Within LDA (VWN), orthorhombic CuIrTi (No. 63) (external pressure of 5 GPa) is found to have an average DOS within approximately ±0.2 eV of the Fermi level of 0.436 states/eV per atom.

wurtzite BeS (P63mc) (-1.5% biaxial strain in the (11-20) plane) was studied in DFT-PBEsol (remark: without LO-TO splitting), where its highest optical phonon frequency at Γ equals 633 1/cm.